α-In2Se3-type monolayer of AlInSeTe2 with Te-Al-Se-In-Te stacking from the bottom, uniform switching at fixed lattice from fourfold-below, sixfold-above, s = path length summed over all atoms, polar form having its fourfold metal below; r2SCAN+rVV10 (remark: not checked against measurements); electrostatic potential step at s = 0.36 Å (vacuum above minus below) -1.12 V; electrostatic potential step at s = 0.7 Å (vacuum above minus below) -1.02 V; electrostatic potential step at s = 1.05 Å (vacuum above minus below) -0.86 V; electrostatic potential step at s = 1.4 Å (vacuum above minus below) -0.66 V; electrostatic potential step at s = 1.74 Å (vacuum above minus below) -0.45 V; electrostatic potential step at s = 2.1 Å (vacuum above minus below) -0.23 V